r²SCAN+rVV10 predicts that an inhibitor layer of 1,2-ethanedithiol (bound by ethanedithiol → C2H5S2* + H*, opening a bond of the surface) on amorphous SiO2 with 4.1 OH per nm² (1.45 nm² cell, 0.7 molecules per nm²) (remark: one patch of a glass that a learned potential made; sensitive to the site; the slab has a lower form; this layer may not form) has a mean S-Si bond length to the surface of 2.11 Å, a mean Bader charge of the largest adsorbed fragment of a molecule of -0.66 e and a change in the cell's dipole moment from the uninhibited surface (positive if its positive end points outward) of 0.09 e Å.
r²SCAN+rVV10 predicts that a full inhibitor layer of 1,2-ethanedithiol (bound by ethanedithiol + NH2* → C2H5S2* + NH3) on amorphous Si3N4 with 4.3 NH2 and 4.3 NH per nm² (1.16 nm² cell, 3.4 molecules per nm²) (remark: one patch of a glass that a learned potential made; the slab has a lower form; this layer may not form) has a mean S-Si bond length to the surface of 2.16 Å, a mean Bader charge of the largest adsorbed fragment of a molecule of -0.71 e and a change in the cell's dipole moment from the uninhibited surface (positive if its positive end points outward) of -0.93 e Å.